Calculated properties

compound; space group; theory; ε_2 at 0.5 eV excluding the intraband (Drude) term; ε_2 at 0.75 eV excluding the intraband (Drude) term; ε_2 at 1 eV excluding the intraband (Drude) term; ε_2 at 1.25 eV excluding the intraband (Drude) term; ε_2 at 1.5 eV excluding the intraband (Drude) term; ε_2 at 2 eV excluding the intraband (Drude) term
SrCoZn2Ga; P4/mmm, tetragonal; r²SCAN; 8.9; 5.8; 7.8; 14; 16; 24